At the r2SCAN level, Hf2ZrTa3Mn6 (Cmmm, #65) shows a net spin moment of 0.14 μB per atom. At the r2SCAN+SOC level, L12 NiPt3 (Pm-3m) (remark: doubtful) shows a net spin moment of 0.42 μB per atom. According to HSE06, MnCo5Ni2 (I4/mmm, #139) has a net spin moment of 1.86 μB per atom. According to SCAN0, BaSrLaRuO6 (R3, #146) (+3% uniaxial strain along [11-20]) (remark: not the ground state) has a net spin moment of 0.30 μB per atom. At the HSE06 level, NiRhF6 (R-3, #148) (-1.2% biaxial strain in the (0001) plane) shows a net spin moment of 0.38 μB per atom. According to optB88-vdW, MnGaGe (P4/nmm, #129) (+2.25% shear strain between [110] and [001]) has a net spin moment of 0.61 μB per atom. Experiment gives unstrained MnGaGe (Cu2Sb type, P4/nmm) a saturation moment per atom of 0.553 μB.